Computed values

When thermal Ru ALD on Ru(0001) with Ru(MeCp)2 as precursor and CH3OH as the subsequent co-reactant (doses: 10 Pa for 2 s then 100 Pa for 10 s, with 5 s purges) is calculated with a mean-field microkinetic model on r2SCAN+rVV10//rev-vdW-DF2 (worse than guessing on published processes) (remark: this model missed its lab check; the model has no sink for the precursor's carbon, so any that stays limits growth; no growth of Ru, with solid C favoured; that may be false, as this functional puts deposition too far uphill), the net Ru growth per cycle (100 °C) is 0.00 atoms/nm², the net Ru growth per cycle (200 °C) is 0.00 atoms/nm², the net Ru growth per cycle (300 °C) is 0.00 atoms/nm² and the net Ru growth per cycle (400 °C) is 0.00 atoms/nm².
When thermal ALD of RuSi on Ru/Si-terminated CsCl-type RuSi(110) from Ru(acac)2(CO)2, then SiH2I2 (doses: 10 Pa for 2 s then 100 Pa for 10 s, with 5 s purges, acac: acetylacetonate) is calculated with a mean-field microkinetic model on rev-vdW-DF2 (worse than guessing on published processes) (remark: this model missed its lab check; the model has no sink for the precursor's carbon, so any that stays limits growth; saturation is unsure, as dense layers rebuild the surface; no growth of RuSi, with solid SiO2 favoured; that may be false, as this functional puts deposition too far uphill; not yet steady), the net Ru growth per cycle (300 °C) is 0.0060 atoms/nm², the net Si growth per cycle (300 °C) is 0.0090 atoms/nm², the net Ru growth per cycle (400 °C) is 0.042 atoms/nm² and the net Si growth per cycle (400 °C) is 0.063 atoms/nm².